First-principles data

formula	symmetry	case	theory	remark	result
amorphous Ga-Zn oxide (Ga:Zn = 5:1)	-	O atom (bonded to 2 Ga and 2 Zn; 2.85 Å from the defect) at an O vacancy with one H 2.9 Å away (charge -1; as H on metal; the missing O was bonded to 3 Ga; the metals nearest to the vacant site are Ga at 1.5 Å, Ga at 1.6 Å, Ga at 2.1 Å, Ga at 3.1 Å and Ga at 3.5 Å)	r2SCAN	such values missed their lab check; a learned potential made the glass; metals trap two of the electrons	¹⁷O C_Q 2.93 MHz; η (EFG) 0.85
hydroxylated rutile SnO2(110), with 4.7 terminal OH and 4.7 bridging OH per nm²	-	ordered monolayer of the aminosilane C8H21NSi (O-H* + R-SiMe2(NMe2) → O-SiMe2R* + HNMe2, R = butyl), grafting density 2.33 molecules/nm², 1 per simulation cell	r2SCAN+rVV10 on rev-vdW-DF2 geometries	not checked against measurements; sensitive to the slab's thickness	monolayer formation energy per molecule from the uncoated substrate and the vapor (negative values favorable) -0.98 eV
clean p(2×2)-reconstructed Si<sub>0.5</sub>Ge<sub>0.5</sub>(100) surface with asymmetric dimers	-	N atom (bonded to 2 H and N) of intact adsorbed N2H4, adsorption density 0.82 nm⁻²	r2SCAN on r2SCAN+rVV10 geometries	one random arrangement of the alloy; less sure, as electrons probably drifted into a level that the hole pulls down	net Bader charge of the core-ionized nitrogen atom, core-hole charge included -0.93 e; core-hole-induced increase in the adsorbate's Bader electron count (overestimates CT) 0.35
Mo	Im-3m	Ru-O pair (Ru on Mo's site and interstitial O), 108-site supercell, 2.95 Å apart, sharing 2 host neighbours, O beside 4 Mo	PBEsol on rescaled r2SCAN geometries	not checked against measurements; the interaction reaches far, so further shells and periodic images may matter	E<sub>b</sub> (positive if bound) 0.198 eV
diamond cubic silicon	Fd-3m	complex of Fe in an interstitial position and substitutional Au, charge 0, spin 3/2, about Cs symmetry, nucleus: Si with 4 Si at 2.35 to 2.41 Å and 1 Fe at 2.64 Å, 2.64 Å from the atom with the most spin	HSE06	the isotropic part lacks core polarization	isotropic hyperfine constant a(²⁹Si) -4.92 MHz; anisotropic HF interaction constant b for ²⁹Si (defined by A∥ = a + 2b) -1.22 MHz
the gas-phase protolysis IrH(PF3)4 + HCl → IrCl(PF3)4 + H2	-	-	transition-state theory with Eckart tunneling on r2SCAN-D4//ωB97X-D3(BJ)	the same calculation in ωB97M-V missed its lab check on rates; a lower saddle may exist	log10 of the high-pressure-limit rate constant (cm³ molecule⁻¹ s⁻¹) at 100 °C -37.5; log10 of the high-pressure-limit rate constant (cm³ molecule⁻¹ s⁻¹) at 200 °C -32.3; log10 of the high-pressure-limit rate constant (cm³ molecule⁻¹ s⁻¹) at 300 °C -28.9; log10 of the high-pressure-limit rate constant (cm³ molecule⁻¹ s⁻¹) at 400 °C -26.5
clean Ge(100)-p(2×2) with buckled dimers	-	surface Ge atom (bonded to 3 Ge, and to Si of the adsorbate; 0.5 Å below the adsorbate-free surface's top heavy atom) beside reacted Si2Cl6 (split into Cl5Si2 (on Ge) and Cl (on Ge)), adsorption density 0.78 nm⁻²	r2SCAN on r2SCAN+rVV10 geometries	other products may be lower	net Bader charge of the germanium atom in the ground state -0.08 e; net Bader charge of the core-ionized germanium atom, core-hole charge included -0.56 e
interstitial Y atom in hydrogenated amorphous carbon (a-C:H) containing 36 at.% H	-	Fermi level in the centre of the gap	r2SCAN	not checked against measurements; the glass is a bond-switching model; the cell was lower at charge 0, which isn't counted; an electronic state is unsure	equilibrium charge state 1 e
clean β-Ga<sub>2</sub>O<sub>3</sub>(010) surface	-	Cl atom (bonded to 2 Ga of the surface) of reacted BCl3 (split into BCl2 (on Ga and O) and Cl (on Ga)), adsorption density 0.73 nm⁻²	r2SCAN+rVV10	the surface is metastable, as it has a lower form; other products may be lower	minimum adsorbate–substrate bond length d(Cl–Ga) 2.26 angstrom; longest Cl–Ga bond length to the surface 2.48 angstrom; z − z(top heavy atom of the adsorbate-free surface) 1.6 angstrom
(10-10)-oriented AlN with one Al–NH<sub>2</sub> bond per surface Al and one N–H bond per surface N	-	etch step *Al + *NH + HF(g) + H2O(g) → *Al-F + *NH-H + H2O(g) (HF splitting its H-F bond over Al and NH, with H2O as the proton's relay), computational cell spanning 0.93 nm² in the surface plane	HSE06-D3(BJ)//r2SCAN+rVV10	not checked against measurements; other bonds change too	E(separated products) − E(separated reactants) -0.69 eV
Si-terminated tetragonal MoSi<sub>2</sub>(112) with subsurface interstitial O	-	least tightly bound of 8 adsorbed O per cell (9.7 per nm²), incorporated at its most favorable site 2.15 to 4.3 Å into the slab, with the others kept on the surface	RPBE on rescaled rev-vdW-DF2 geometries	the same calculation in rev-vdW-DF2 missed its lab check on pure metals; the layer reconstructs the surface, and other reconstructions may be lower; reference state: metastable, as a structure with another adatom moved lies lower	E − E(O on surface) 3.84 eV
tetragonal TaP (tantalum phosphide)	I4<sub>1</sub>md	free-standing (001) nanofilm (thickness 1.14 nm), non-symmetric slab, 8 layers of atoms, tantalum-terminated upper face decorated with ordered oxygen adatoms (9 nm⁻²), at 300 K, current parallel to the more resistive <100> axis in the film plane	PBEsol + non-self-consistent spin-orbit coupling on rescaled r2SCAN geometries	not checked against measurements	Sharvin conductance per unit width with E<sub>F</sub> shifted by -0.2 eV 6.03 G₀/nm; Sharvin conductance per unit width with E<sub>F</sub> shifted by -0.1 eV 5.32 G₀/nm; Sharvin conductance per unit width with E<sub>F</sub> shifted by +0.1 eV 3.75 G₀/nm; Sharvin conductance per unit width with E<sub>F</sub> shifted by +0.2 eV 3.40 G₀/nm
the reaction Rh(Me-amd)(CO)2* → Rh(CH3NC(CH3)NCH2)(CO)2* + H* on Rh(111) precovered with 5.1 C2H5 per nm²	-	1.57 nm² cell, Me-amd: N,N'-dimethylacetamidinate	harmonic transition-state theory on optB88-vdW//rev-vdW-DF2	the same calculation in rev-vdW-DF2 missed its lab check on clean surfaces' barriers; a ligand is bound by another atom than usual; may be too fast, as any rise to the separated fragments isn't counted	log10 of the forward rate constant in s⁻¹ at 200 °C 1.3; log10 of the forward rate constant in s⁻¹ at 300 °C 3.3; log10 of the forward rate constant in s⁻¹ at 400 °C 4.7
ferroelectric lithium niobate	R3c	Zr-for-Nb substitution	r2SCAN	-	zirconium Bader net charge at a total defect charge of +1 2.68 e
zinc-blende ZnS(110) slab bearing two intact H<sub>2</sub>S, one SH and one H for every three surface Zn atoms	-	band of the rock of SH2 bonded to Zn (mixed with the wag of SH2 bonded to Zn; the higher in wavenumber of 2 such; one mode per cell) at the reacting site before the step S-H* + HfCl4 → S-HfCl3* + HCl, cell covering 1.2 square nanometres	PBEsol	not checked against measurements	per-cell infrared absorption intensity for light polarized normal to the surface 0.1 km/mol
gallium zinc oxide (amorphous, 1 Ga per 1 Zn)	-	Ga atom (bonded to 4 O; 3.85 Å from the defect) at interstitial H (charge -1; as a hydroxyl; nearest metals Ga at 2.5 Å, Ga at 2.6 Å, Zn at 2.6 Å, Zn at 2.9 Å and Zn at 3.4 Å)	r2SCAN	not checked against measurements; a learned potential made the glass; metals trap two of the electrons; includes a lasting rearrangement of the glass; without the cell's charged background, about 0.2 eV higher per unit of positive charge; with the core hole its sign may differ	initial-state Ga 1s core-level shift (CLS) from the mean Ga binding energy in the defect-free film 0.31 eV; Ga 1s binding energy shift without final-state effects, relative to the same atom in the absence of the defect 0.18 eV
O_i point defect near the interface of a-HfO<sub>2</sub> on a-InGaZnO<sub>4</sub>	-	a-HfO<sub>2</sub> side, 5.5 Å from interface 2, nearest neighbors 2 Hf and 1 O (q = +2), 3 Hf (q = -2)	HSE06	one site in one model; the defect moves or rebonds away from this site	net spin polarization N↑ − N↓ in charge state 0 0.00 μB; shortest bond length of the O atom, to Hf, charge state 0 2.061 angstrom; Q(O) from IAO analysis, charge state 0 -0.75 e
HfZrO4	Cmmm	In on Hf's site	r2SCAN	-	indium Bader net charge at a total defect charge of +1 1.98 e
TiN(111) with a complete NH monolayer at the would-be N positions	-	C atom (bonded to 2 C and O) of intact adsorbed hexafluoroacetylacetone (enol), adsorption density 1.08 nm⁻²	r2SCAN ΔSCF on r2SCAN+rVV10 geometries	not checked against measurements; an idealized termination; a bond of the surface opens	core-level C 1s binding-energy shift (relative to C bonded to O and 2 C in gaseous Hhfac, 1.23, 1.43 and 1.54 Å from its heavy neighbours, after adding the adsorbate-free surface's work function) -5.77 eV; initial-state part of the C 1s shift (relative to C bonded to O and 2 C in gaseous Hhfac, 1.23, 1.43 and 1.54 Å from its heavy neighbours, after adding the adsorbate-free surface's work function) -3.34 eV; final-state (screening) part of the C 1s shift (relative to C bonded to O and 2 C in gaseous Hhfac, 1.23, 1.43 and 1.54 Å from its heavy neighbours, after adding the adsorbate-free surface's work function) -2.43 eV
amorphous indium gallium zinc oxide with an atomic ratio of In:Ga:Zn = 1:1:2	-	O atom (bonded to 1 Ga and 2 Zn; 3.01 Å from the defect) at an O vacancy holding one H (charge -1; as H on metal; the missing O was bonded to 1 In, 1 Ga and 1 Zn; nearest metals Ga at 1.7 Å, In at 2.2 Å, Zn at 2.4 Å, Zn at 3.1 Å and Zn at 3.2 Å)	r2SCAN	such values missed their lab check; a learned potential made the glass; it may ionize in a larger cell; metals trap two of the electrons, and in HSE06 such forms are almost never as stable as charge +1	¹⁷O C_Q 4.81 MHz; η (EFG) 0.57
gas-phase conversion of WO(NH<sub>2</sub>)<sub>3</sub>F to WO(NH<sub>2</sub>)<sub>4</sub> via protonolysis by NH<sub>3</sub> with release of HF	-	-	ωB97X-D3(BJ)	-	entropy of activation at 298 K with respect to the free reactants (singlet channel, 1 bar standard state) -145.0 J/(mol K); ΔE<sub>ZPE</sub> (singlet TS minus separated reactants) 2.7 kJ/mol
amorphous Ga-Zn oxide (Ga:Zn = 2:1)	-	O atom (bonded to 3 Ga; 2.62 Å from the defect) at an O vacancy holding one H (charge -1; as H on metal; the missing O was bonded to 2 Ga and 1 Zn; nearest metals Zn at 1.8 Å, Ga at 1.8 Å, Ga at 2.4 Å, Ga at 3.0 Å and Ga at 3.2 Å)	HSE06 on r2SCAN geometries	such values missed their lab check; a learned potential made the glass; it may ionize in a larger cell; metals trap two of the electrons	¹⁷O C_Q 5.49 MHz
uncharged 180° domain wall in an SnS-type monolayer of GeS	-	at +4% strain along the armchair axis with the other axis held, started between two rows, two walls per 10 cells	LDA	not checked against measurements; the wall may be at a saddle, and functionals differ widely	domain wall formation energy (< 0 when stripe domains are lower in energy) 87.68 meV/Å; domain-wall width estimated from the steepest between-row gradient 4.0 angstrom; polar displacement ratio u<sub>max</sub>/u<sub>0</sub> (peak between walls over uniform layer) 0.99
AlClI* → AlCl* + I* on the Al-terminated Ni<sub>2</sub>Al<sub>3</sub>(10-11) surface	-	-	rev-vdW-DF2	-	aluminum-iodine distance in the activated complex (bond being broken) 3.02 angstrom; imaginary frequency of the transition state (magnitude, rigid slab) 20 cm^-1; transition-state net Bader charge of the adsorbate -0.65 e; ZPE correction to the forward barrier 0.00 eV
gas-phase dissociative ionization e⁻ + HfF(NMe2)3 → HfF(NMe2)2 + NMe2⁺ (rearranged) + 2 e⁻	-	-	B2GP-PLYP-D3(BJ)//ωB97X-D3(BJ)	not checked against measurements	thermochemical threshold E<sub>th</sub>(0 K) 9.90 eV
NH<sub>2</sub> adsorbed at Ru(10-15) with 1.2 nm⁻² of pre-adsorbed chd	-	1.69 nm² cell, chd: 1,3-cyclohexadiene	rev-vdW-DF2	this method missed its lab check on clean surfaces; the clean surface's cell may differ in width	change in adsorbate binding energy from the clean surface (positive = weakened, negative = strengthened) 0.17 eV
gas-phase dissociative ionization e⁻ + SeCl(NHtBu) → Se(NHtBu) + Cl⁺ + 2 e⁻	-	-	B2GP-PLYP-D3(BJ)//ωB97X-D3(BJ)	not checked against measurements	thermochemical threshold E<sub>th</sub>(0 K) 15.36 eV
amorphous SiO<sub>2</sub> with 4.1 OH/nm²	-	band of the Si-O stretch of O bonded to Ru and Si (the higher in wavenumber of 2 such; one mode per cell) at the reacting site after the step O-H* + O-Ru(C5H5)* → (O)2Ru* + CpH (earlier: RuCp2 binds at O-H and loses Cp as CpH), cell covering 1.5 square nanometres	r2SCAN+rVV10	one small patch, and a learned potential made the glass; the product may have lower forms	average length of the stretching bonds 1.603 angstrom; Cartesian force constant of the bonded pair projected onto the bond axis 28.8 eV/Å²; weight of the assigned motion in the band 69 %
baddeleyite (zirconia)	-	complex of a N-for-O substitution and a Mg-for-Zr substitution, charge 0, spin 1/2, on the O site with 3 Zr at a mean 2.09 Å, about C1 symmetry, nucleus: Mg with 6 O at 2.01 to 2.30 Å and 1 N at 2.39 Å, part of the defect, 2.39 Å from the atom with the most spin	HSE06	the isotropic part lacks core polarization	²⁵Mg A-tensor eigenvalue closest to zero 2.35 MHz; principal value of A(²⁵Mg) with the second-largest magnitude 2.93 MHz; largest-magnitude principal value of the ²⁵Mg hyperfine tensor 3.43 MHz
clean Pd(111) single-crystal surface	-	ordered monolayer of the carboxylic acid C7H6O2 (R-COOH → RCOO* + ½ H2, R = phenyl), grafting density 5.09 molecules/nm², 2 per simulation cell	optB88-vdW on rev-vdW-DF2 geometries	not checked against measurements; r2SCAN+rVV10's magnetism here may be an artefact; without spin, though the layer may be magnetic	monolayer formation energy per molecule from the uncoated substrate and the vapor (negative values favorable) -0.88 eV
gaseous IrCp	-	name: (cyclopentadienyl)iridium	binary-encounter-Bethe (BEB) theory on G0W0 levels//ωB97X-D3(BJ)	not checked against measurements	total ionization cross section at an incident electron energy of 50 eV 20.8 Å²; total ionization cross section at an incident electron energy of 70 eV 21.4 Å²; total ionization cross section at an incident electron energy of 100 eV 20.4 Å²; total ionization cross section at an incident electron energy of 200 eV 16.0 Å²; total ionization cross section at an incident electron energy of 500 eV 9.27 Å²; total ionization cross section at an incident electron energy of 1000 eV 5.60 Å²
initially bare Al(110), then modified (added Cl: 13.3 per nm²)	-	recoil ejection of AlCl from the surface, kick along the outward normal to the group fragment of 1 Al and 1 Cl as a whole with ligands that it shared with its neighbours, which has 6 Al-Al and 1 Cl-Al bonds to the surface and whose Al lies 5.69 Å below the highest atom, 0.90 nm² cell at 0 K, one trajectory after a recoil of 6.039 eV	r2SCAN molecular dynamics	may be off, as the trajectory didn't conserve energy well	potential energy change ΔV at 202.88 fs along the trajectory 3.55 eV; potential energy change ΔV at 245.74 fs along the trajectory 4.19 eV; potential energy change ΔV at 311.96 fs along the trajectory 4.31 eV; potential energy change ΔV at 397.67 fs along the trajectory 3.89 eV; potential energy change ΔV at 471.69 fs along the trajectory 3.93 eV; potential energy change ΔV at 534.02 fs along the trajectory 4.06 eV